DFT results

## AgAu₃S₂ (C2/m)
DFT-PBE results
mean distance from the Ag site to its 12 nearest neighbours: 3.294 Å

## rutile SnO2 (P42/mnm), +1% biaxial strain in the (001) plane
DFT-PBE results
lowest optical phonon at the zone centre (negative if imaginary): 117.6 cm⁻¹

## ordered Mg₀.₅Zn₀.₅O (P4/mmm)
DFT-PBE results
volume: 10.0 Å³ per atom

## CdZnO2 (P3m1), at 5 GPa
DFT-PBEsol results
change in volume: -3.895 %

## ordered AlSe₀.₅S₀.₅, two-dimensional (2D) nanosheet
PBE+D3(BJ) results
electron affinity: 3.95 eV

## Sr₂FeVO₆ (P4/mmm), keeping the Ca₂FeVO₆ lattice
DFT-PBE results
density of states within about 0.2 eV of the Fermi level: 0.255 states/eV per atom
spin polarisation near the Fermi level: -44.31 %
largest spin moment on one atom: 2.304 μB

## CsCl-type LiPd (Pm-3m)
DFT-r2SCAN results
density of states within about 0.2 eV of the Fermi level: 0.287 states/eV per atom
mean Fermi velocity: 8.435 10⁵ m/s

## ordered Sn₀.₅Ge₀.₅Se (P2₁/m)
DFT (LDA) results
remark: doubtful
mean electron effective mass: 0.19 electron masses